Calculated properties

monoclinic BeZnCd₂SeTe₃ (Cm)
functional: hybrid DFT (HSE06)
density: 5.510 g/cm³
average nearest-neighbour interatomic distance: 2.532 Å
unit cell dimension a: 15.97 Å
b lattice parameter: 4.318 Å
lattice parameter c: 7.535 Å
β (conventional cell): 118.0 °